At the r2SCAN level, Co2Sc3Ge3 (No. 63) shows a ΔH_f of -0.7 eV atom⁻¹.
At the r2SCAN level, Ni3Sc (No. 194) shows a ΔH_f of -0.3 eV atom⁻¹.
According to r2SCAN, NbV2Mo2 (R-3m) has a ΔH_f of -0.1 eV atom⁻¹.
According to r2SCAN, Pu2PaMnO8 (No. 2) has a ΔH_f of -3.3 eV atom⁻¹.